Calculations on a sheet of SnPtSe3S with DFT (PBEsol) yield an alloy formation energy referenced to the corresponding SnPtSe4 and SnPtS4 sheets of -1.786 meV atom⁻¹.